{"compound": "hexagonal CaLaPt4Sn2 intermetallic", "space_group": "P-6m2, No. 187", "system": "neutral calcium on the lanthanum site, 32-atom supercell, referenced to the pure elements", "method": "r2SCAN+SOC", "remark": "doubtful: it includes the strain energy of another functional's geometry", "formation energy [eV]": 0.84}
{"compound": "half-Heusler lithium magnesium nitride", "system": "neutral vacant nitrogen site, 48-atom supercell, referenced to the pure elements", "method": "mBEEF", "formation energy [eV]": 5.22}
{"compound": "hexagonal CoCuSn2 intermetallic", "space_group": "P-6m2, No. 187", "system": "neutral tin on the copper site, 32-atom supercell, referenced to the pure elements", "method": "DFT-HSE06", "remark": "doubtful: it includes the strain energy of another functional's geometry", "formation energy [eV]": 0.89}
{"compound": "rhombohedral PtPd3Bi8 intermetallic", "space_group": "R-3, No. 148", "system": "neutral platinum on the bismuth site (next to 1 Bi and 3 Pd), 24-atom supercell, referenced to the pure elements", "method": "DFT-r2SCAN", "formation energy [eV]": 1.14}
{"compound": "orthorhombic ordered Mg0.4Hg0.2Zn0.4Te", "space_group": "Imm2, No. 44", "system": "neutral mercury interstitial, 30-atom supercell, referenced to the pure elements", "method": "DFT-HSE06", "formation energy [eV]": 1.49}
{"compound": "La12Y3In", "space_group": "P4/mmm", "system": "neutral La vacancy (site 3 of 5), 32-atom cell, from the pure elements", "method": "DFT-r2SCAN", "remark": "doubtful: the cells may differ in a second way, such as a distortion that only some of them made, so their differences needn't come from the stated change", "formation energy [eV]": 1.18}
{"compound": "monoclinic ThZrTiO6 (thorium zirconium titanium oxide)", "space_group": "Cm, No. 8", "system": "neutral vacant thorium site, 36-atom supercell, referenced to the pure elements", "method": "DFT-PBEsol", "formation energy [eV]": 18.47}
{"compound": "tetragonal Zr2AuAg intermetallic", "space_group": "P4mm, No. 99", "system": "neutral zirconium on the silver site, 32-atom supercell, referenced to the pure elements", "method": "DFT-PBEsol", "formation energy [eV]": 1.06}
{"compound": "trigonal Na2IrF6 (disodium hexafluoroiridate)", "space_group": "P-31m, No. 162", "system": "neutral vacant sodium site, 27-atom supercell, referenced to the pure elements", "method": "TM", "remark": "doubtful: it includes the strain energy of another functional's geometry", "formation energy [eV]": 4.07}
{"compound": "orthorhombic Mg3Ga intermetallic", "space_group": "Pmmn, No. 59", "system": "neutral vacant magnesium site (site 1 of 2), Ga-rich limit, 32-atom supercell", "method": "DFT-r2SCAN", "remark": "doubtful: the cell, or its vacuum, may be too small for this result", "formation energy [eV]": -0.17}
{"compound": "orthorhombic ordered Ga0.75Al0.25P", "space_group": "I2_12_12_1, No. 24", "system": "neutral vacant phosphorus site (next to 4 Ga), 32-atom supercell, referenced to the pure elements", "method": "DFT-r2SCAN", "formation energy [eV]": 3.85}
{"compound": "orthorhombic TiIrO4 (titanium iridium oxide)", "space_group": "Pmn2_1, No. 31", "system": "neutral vacant iridium site, 48-atom supercell, referenced to the pure elements", "method": "DFT-r2SCAN", "remark": "doubtful", "formation energy [eV]": 3.31}